{"formula": "CsLuTeSe", "sg": "R3m", "xc": "PET-MAD-S 1.6 (machine-learned potential)", "volume per atom [Å³ per atom]": 34.4}
{"formula": "ScGaBi2S6", "sg": "Pm", "xc": "PBE0", "volume per atom [Å³ per atom]": 25.3}